crystal & symmetry & method & net moment [μB per atom] \\
\hline
CsFeO$_{2}$ & P2$_{1}$ & r2SCAN+U & 0.0 \\
beta-Ca$_{2}$O$_{4}$Si & P2$_{1}$/c & DFT (LDA) & 0.0 \\